{"compound": "conversion of H2O2 and GeHF(GeH3)2 to H2O and GeF(OH)(GeH3)2 in an aqueous medium", "system": "purely implicit solvation in pure water, undissociated molecules at 1 M", "method": "ωB97M-V/SMD//B3LYP-D4", "remark": "checked against only a few measurements", "Gibbs energy of reaction at 25 °C [kJ/mol]": -375.9, "electronic energy of reaction [kJ/mol]": -394.2}
{"compound": "gas-phase dissociative ionization e⁻ + HfCp(OMe)3 → Hf(OMe)3 + Cp⁺ + 2 e⁻", "method": "PBE0-D3(BJ)//ωB97X-D3(BJ)", "remark": "not checked against measurements", "thermochemical threshold energy at 0 K [eV]": 12.30}
{"compound": "pristine C54-TiSi2(001)", "system": "reaction Hf(NMe2)4 → C8H23HfN4* + H* (by C-H scission; Hf(NMe2)4 = tetrakis(dimethylamido)hafnium) at a full inhibitor layer of aniline (bound by aniline → C6H6N* + H*; 4.5 per nm²), less one molecule per cell,, at a gas pressure of 10 Pa, in a 1.57 nm² simulation cell", "method": "transition-state theory on r2SCAN+rVV10", "remark": "not checked against measurements; assumes that the H is carried off; other bonds change too; the inhibitors move aside, over an unknown barrier; the slab has a lower form; with estimated vibrations", "log10 of the net rate per site in s⁻¹, ignoring competing reactions (150 °C)": -21.6, "log10 of the net rate per site in s⁻¹, ignoring competing reactions (250 °C)": -18.9, "log10 of the net rate per site in s⁻¹, ignoring competing reactions (350 °C)": -17.0}
{"compound": "amorphous InGaZnO4", "system": "O atom (bonded to 1 In and 2 Zn; to 1 In and 3 Zn without the defect; 1.88 Å from the defect) at interstitial H (charge +1; as a hydroxyl; nearest metals Zn at 2.4 Å, Zn at 2.5 Å, Zn at 2.6 Å, In at 2.7 Å and Zn at 2.9 Å)", "method": "HSE06 on r2SCAN geometries", "remark": "such values missed their lab check; a learned potential made the glass; includes a lasting rearrangement of the glass", "quadrupole coupling C_Q of ¹⁷O [MHz]": 3.06}
{"compound": "a-Si3N4 with an areal density of 4.3 per nm² for NH2 and 4.3 per nm² for NH", "system": "reaction [C5H7O2]* + Hf(OtBu)4 → OtBu* + [C5H7O2]Hf(OtBu)3 (Hf(OtBu)4 = tetrakis(tert-butoxo)hafnium) at a full inhibitor layer of acetylacetone (enol) (bound by Hacac + NH2* → C5H7O2* + NH3; 3.4 per nm²), at a gas pressure of 10 Pa, in a 1.16 nm² simulation cell", "method": "transition-state theory on ωB97M-V//r2SCAN+rVV10", "remark": "not checked against measurements; from a constrained structure, not a true saddle; its edge-sharing tetrahedra may be unusually reactive; one patch of a glass that a learned potential made; the slab has a lower form; with estimated vibrations", "log10 of the reaction probability per collision (250 °C)": -67.3}
{"compound": "the Σ7 (321)[-111] symmetric tilt grain boundary in L12 Al3Sc", "method": "RPBE", "remark": "not checked against measurements", "work of separation [J/m²]": 1.74}
{"compound": "hydrolytic Si–N scission by liquid H2O in a Si(OH)3-NHSi(OH)3 cluster representing silicon nitride", "system": "extra explicit H2O: 3, medium: pure water, mechanism: associative", "method": "r2SCAN-D4/SMD//B3LYP-D4", "remark": "this method missed its lab check", "Gibbs energy of the product complex relative to the separated reactants (25 °C) [kJ/mol]": -38.3}
{"compound": "the aqueous cleavage of the Ga-P bond of GaCl2(H2O)-PH2 (a cluster model of GaP) by OH⁻", "system": "3 further explicit waters, etchant at 1 mol/L, hydrolysis", "method": "ωB97M-V/SMD//B3LYP-D4", "remark": "this method missed its lab check; the change with temperature is unreliable; the metal has fewer neighbors than in many solids, so may react far more easily than its film; the metal may hold too few waters; ωB97M-V's barriers on metals are below measured ones", "Gibbs energy barrier at 80 °C (largest rise from the reactants or any minimum reached first) [kJ/mol]": 108.1, "log10 of the Eyring rate per bond in s⁻¹ (80 °C, 1 mol/L of etchant)": -3.1}
{"compound": "p(2×2) buckled-dimer reconstruction of clean Si(100)", "system": "band of the Hf-Cl stretch of Cl bonded to Hf (mixed with the motion of the slab's own bonds; the lower in wavenumber of 2 such; one mode per cell) at the reacting site after the step HfCl4 → HfCl3* + Cl*, cell area 1.2 nm²", "method": "r2SCAN+rVV10", "remark": "the product may have lower forms", "mean length of the stretching bonds [Å]": 2.376, "Cartesian force constant between the bond's two atoms (along the bond) [eV/Å²]": 10.4}
{"compound": "a-SiCN:H with 21 at.% H (modeled as Si46N32C26H28)", "system": "reaction Si-C + H2O → Si-OH + H-C of one molecule with one Si-C bond, single site chosen for a low-energy transition state: bond length 1.92 Å, Si under attack with 2 N and 2 C neighbors, departing C with 1 H and 3 Si neighbors and angles to the bond of 84°, 111° and 113°", "method": "r2SCAN+rVV10", "remark": "the glass is a bond-switching model; this glass's gap and easiest reactions may be those of defects", "calculated gap of the cell at Γ (before the molecule comes) [eV]": 1.81, "calculated gap of the cell at Γ (with the molecule beside it, before it reacts) [eV]": 1.66, "calculated gap of the cell at Γ (in the product) [eV]": 1.98}
{"compound": "bilayer SnS2 (antiparallel, AbC AcB stacking)", "system": "+2% in-plane biaxial strain, sites labeled bottom to top, uppercase for anions and lowercase for cations", "method": "HSE06-D3(BJ) on r2SCAN+rVV10 geometries", "remark": "not checked against measurements", "electrostatic potential step (vacuum above minus below) [mV]": 8.8}
{"compound": "HfCp(NMe2)3 adsorbed on bare Si0.5Ge0.5(100), with buckled dimers (p(2×2))", "system": "coverage 0.82 × 10¹⁴ cm⁻², molecular state", "method": "rev-vdW-DF2//r2SCAN+rVV10", "remark": "the same calculation in r2SCAN+rVV10 missed its lab check; partly dissociated, with a bond stretched by over 18%; one random arrangement of the alloy; at best metastable, as a reacted form is lower in r2SCAN+rVV10", "adsorption energy (negative if bound) [eV]": -1.82}
{"compound": "rutile TiO2 with 1 Nd for Ti and 1 Ta for Ti in 8 formula units", "system": "lowest arrangement found, stress-free, space group P1", "method": "r2SCAN+rVV10", "remark": "not checked against measurements; functionals give different forms of the rutile cell", "mean bond length of Ti [Å]": 1.928, "shortest bond of Ti [Å]": 1.799, "effective coordination number of Ti": 5.1, "largest displacement of Ti from its ideal site [Å]": 0.36, "mean bond length of Nd [Å]": 2.292, "shortest bond of Nd [Å]": 2.232}
{"compound": "CH3N(CH)NH2(ads) → CH3NCH(ads) + NH2(ads) on Ru(0001)", "method": "RPBE//rev-vdW-DF2", "activation barrier from the adsorbed reactant [eV]": 0.19}
{"compound": "W_2 on bare CoSi2(111) terminated by a Si-Co-Si trilayer", "method": "r2SCAN+rVV10", "remark": "this method missed its lab check; reactions weren't searched for, so a lower one may exist", "energy of a form that breaks surface bonds, relative to the lowest intact form [eV]": -1.50}
{"compound": "adsorption system of H2S on hydroxylated ZrO2(001) (monoclinic phase), 7.5 bridging OH nm^-2", "system": "coverage 0.93 × 10¹⁴ cm⁻², molecular state", "method": "rev-vdW-DF2//r2SCAN+rVV10", "remark": "not checked against measurements", "adsorption energy (negative if bound) [eV]": -0.48}
{"compound": "Cu", "space_group": "Fm-3m, #225", "system": "Fe substitutional (Fe_Cu)", "method": "r2SCAN meta-GGA", "relaxation volume (216-site supercell) [Å³]": 1.3, "distance from the defect atom to the nearest Cu atom [Å]": 2.54, "Bader charge of the Fe defect atom [e]": 0.43, "local magnetic moment of the Fe defect atom along the cell's [μB]": 2.98}
{"compound": "4H-SiC", "system": "Mo substituting for C (Mo_C), 4H, 1×10²⁰ cm⁻³ of neutral Mo_C(h), relaxed off-center, Mo_i–V_C-like", "method": "PBEsol (partly with r2SCAN force constants) + T-matrix and Boltzmann transport", "remark": "the same calculation in r2SCAN missed its lab check; from a small supercell, whose images affect the defect strongly", "lattice thermal conductivity at 300 K (perpendicular to c) [W/(m K)]": 132, "lattice thermal conductivity at 300 K (along c) [W/(m K)]": 122}
{"compound": "OH-terminated amorphous Al2O3 (7.2 OH nm⁻²)", "system": "reaction SiH3Cl → SiH3* + Cl*, 1.11 nm² supercell", "method": "ωB97M-V//r2SCAN+rVV10", "remark": "not checked against measurements; a product has no bond to the surface, and might desorb; one patch of a glass that a learned potential made; the slab has a lower form", "reaction energy (from the separated reactants to the adsorbed products, with the surface annealed) [eV]": -1.05}
{"compound": "interstitial O in amorphous In-Zn oxide (In:Zn = 1:1)", "system": "at a site where it rests at charge 0 as a peroxide ion, with O bonded to Zn at 1.98 Å, Zn at 2.10 Å, In at 2.62 Å, and O bonded to Zn at 2.03 Å, In at 2.11 Å", "method": "r2SCAN meta-GGA", "remark": "a learned potential made the glass; not checked against measurements, and a related check on crystals missed; a single hole may be bound too weakly; one site in one model", "transition level below conduction band (0/-1) [eV]": 0.32, "transition level below conduction band (-1/-2) [eV]": 0.39, "transition level above valence band (0/-1) [eV]": 0.51, "transition level above valence band (-1/-2) [eV]": 0.44}
{"compound": "the product complex of the gas-phase ligand exchange SiH2Cl2 + Al(C2H5)3 → SiHCl2CH2CH3 + AlH(C2H5)2", "system": "singlet", "method": "ωB97M-V//ωB97X-D3(BJ)", "remark": "not checked against measurements", "enthalpy at 298 K relative to the separated reactants [kJ/mol]": -65.1}
{"compound": "adsorbed SiH4 on clean AlN(10-10)", "system": "coverage 1.08 × 10¹⁴ cm⁻², molecular state", "method": "HSE06-D3//r2SCAN+rVV10", "remark": "not checked against measurements; at best metastable, as a reacted form is lower in r2SCAN+rVV10", "adsorption energy (negative if bound) [eV]": -0.71}
{"compound": "RhSi", "space_group": "Pnma, #62", "system": "free-standing wire, 0.47 nm across and running along [001],, periodic Rh4Si4 cell of 8 atoms, current parallel to the wire, at 300 K", "method": "RPBE on rescaled r2SCAN geometries", "remark": "not checked against measurements; partly reconstructed from the ideal cut", "ballistic conductance (Fermi level shifted by -0.2 eV) [G₀]": 1.83, "ballistic conductance (Fermi level shifted by -0.1 eV) [G₀]": 0.481, "ballistic conductance (Fermi level shifted by +0.1 eV) [G₀]": 0.478, "ballistic conductance (Fermi level shifted by +0.2 eV) [G₀]": 1.62}
{"compound": "amorphous In-Ga-Zn oxide (In:Ga:Zn = 1:3:2)", "system": "O atom (bonded to 2 Ga and 1 Zn; 3.72 Å from the defect) at an O vacancy (charge +2; the missing O was bonded to 1 In and 2 Ga; nearest metals Ga at 2.2 Å, In at 2.6 Å, Ga at 3.0 Å, Zn at 3.4 Å and In at 3.5 Å)", "method": "HSE06 on r2SCAN geometries", "remark": "such values missed their lab check; a learned potential made the glass; includes a lasting rearrangement of the glass", "quadrupole coupling C_Q of ¹⁷O [MHz]": 5.26}